Q: What does r²SCAN molecular dynamics give for one impact of a neutral 25 eV He atom on rearranged amorphous Si3N4 with NH2 and NH groups (incident along the normal, on a line that passes 1.12 Å from N 4.2 Å below the top and 0.41 Å from Si 5.2 Å below the top, slab at 0 K) (remark: the pseudopotentials make the closest collision's repulsion too low; one trajectory, not a mean; a learned potential made the glass)?
A: The total kinetic energy of the atoms remaining at the end of the 116 fs trajectory is 3.66 eV, the increase in potential energy at the end of the 116 fs run is 5.70 eV and the time-integrated power lost through damping to the surrounding solid at the end of the 116 fs trajectory is 2.08 eV.